DFT results

| Compound | System | Functional | Remark | Result |
|---|---|---|---|---|
| monoclinic HfO2 | interstitial W (W_i) diffusion, path: the lowest for long-range travel along one line, charge +2 | r2SCAN meta-GGA | a change of spin could lower the barrier; a rival form or path lies close; a doubtful electronic state; not checked against measurements | migration volume (positive if pressure raises the barrier) 4.2 Å³; slope of the migration barrier with tensile biaxial strain in the (001) plane -198 meV/%; slope of the migration barrier with tensile strain under uniaxial stress along [100] -2 meV/% |
| GaN | Ga-vacancy-assisted migration of Ga-site Ge, path: the lowest for long-range travel within one plane, charge -2 | r2SCAN meta-GGA | a rival form or path lies close; not checked against measurements | migration volume (positive if pressure raises the barrier) -3.8 Å³; slope of the migration barrier with tensile biaxial strain in the (001) plane 79 meV/%; slope of the migration barrier with tensile strain under uniaxial stress along [100] (minimum over orientations) -26 meV/%; slope of the migration barrier with tensile strain under uniaxial stress along [100] (maximum over orientations) 132 meV/% |